Calculated properties

AuSbTe (space group C2/c)
functional: r2SCAN+rVV10 with the gap of HSE06, with independent particles
Im(ñ) of the film at 248 nm: 2.41
refractive index n of the film at 248 nm: 1.33

Hg8Pb3 (space group P-1)
functional: r2SCAN, with independent particles
Im(ñ) of the film at 248 nm: 2.09
refractive index n of the film at 248 nm: 0.61

SrCuBi (space group P63/mmc)
functional: r2SCAN, with independent particles
Im(ñ) of the film at 248 nm: 1.70
refractive index n of the film at 248 nm: 1.94

Pt5AgP (space group P4/mmm)
functional: r2SCAN, with independent particles
Im(ñ) of the film at 248 nm: 1.88
refractive index n of the film at 248 nm: 1.77

Y3GaO (space group Cmcm)
functional: r2SCAN, with independent particles
Im(ñ) of the film at 248 nm: 1.46
refractive index n of the film at 248 nm: 1.76

BiWAsO6 (space group Amm2)
functional: r2SCAN with the gap of HSE06, with independent particles
Im(ñ) of the film at 248 nm: 0.27
refractive index n of the film at 248 nm: 2.86

YMgTl (space group P-62m)
functional: r2SCAN, with independent particles
Im(ñ) of the film at 248 nm: 2.40
refractive index n of the film at 248 nm: 1.50

GdV2O4 (space group Fddd)
functional: r2SCAN+U with the gap of HSE06, with independent particles
Im(ñ) of the film at 248 nm: 0.44
refractive index n of the film at 248 nm: 2.29

SrPd3P2 (space group C2/m)
functional: r2SCAN, with independent particles
Im(ñ) of the film at 248 nm: 1.47
refractive index n of the film at 248 nm: 1.98

Ba2FeO3Br (space group P4/nmm)
functional: r2SCAN+U+rVV10 with the gap of HSE06, with independent particles
Im(ñ) of the film at 248 nm: 0.64
refractive index n of the film at 248 nm: 2.34

V2SiO4 (space group Fd-3m)
functional: r2SCAN+U with the gap of HSE06, with independent particles
Im(ñ) of the film at 248 nm: 0.53
refractive index n of the film at 248 nm: 2.21

Ba4O3 (space group R-3m)
functional: r2SCAN+rVV10, with independent particles
Im(ñ) of the film at 248 nm: 0.75
refractive index n of the film at 248 nm: 1.95